First-principles data

Crystal; Space group; System; Theory; Remark; Result
Au5 Cr3; Cmmm; at 2 GPa; hybrid DFT (HSE06); not the ground state; "density of electronic states g(E) within roughly 0.2 eV on either side of the Fermi level 0.278 states/eV per atom; spin polarization near the Fermi level -3.41 %; largest on-site spin moment 4.169 μB"
Au3 Ba1 Sr1; Amm2; at 2 GPa; PBEsol+D3(BJ); -; density of electronic states g(E) within roughly 0.2 eV on either side of the Fermi level 0.443 states/eV per atom
Co4 Fe1 Ni1; P6/mmm; on the lattice of FeCo4Pt; DFT (PBEsol); -; "density of electronic states g(E) within roughly 0.2 eV on either side of the Fermi level 0.868 states/eV per atom; spin polarization near the Fermi level -65.44 %; largest on-site spin moment 2.656 μB; orbital contribution to the magnetic moment of the most magnetic element 0.058 μB"
Pb1 Se5 Zn4; I4/mmm; -; DFT (r2SCAN); -; density of electronic states g(E) within roughly 0.2 eV on either side of the Fermi level 0.133 states/eV per atom
Ti4CdSb; P-6m2; -; MS2; -; density of electronic states g(E) within roughly 0.2 eV on either side of the Fermi level 1.015 states/eV per atom
Ag1 Au1 Pd8; P2/m; -; vdW-DF3-opt1; -; density of electronic states g(E) within roughly 0.2 eV on either side of the Fermi level 1.760 states/eV per atom
Bi2 Ti3 V1 Zr3; P-62m; on the lattice of Hf3Zr3VBi2; hybrid DFT (HSE06); -; density of electronic states g(E) within roughly 0.2 eV on either side of the Fermi level 0.835 states/eV per atom
Ga1 Mn1 Ta1; I4mm; -; hybrid DFT (HSE06); -; "density of electronic states g(E) within roughly 0.2 eV on either side of the Fermi level 0.465 states/eV per atom; spin polarization near the Fermi level -8.89 %; largest on-site spin moment 3.091 μB"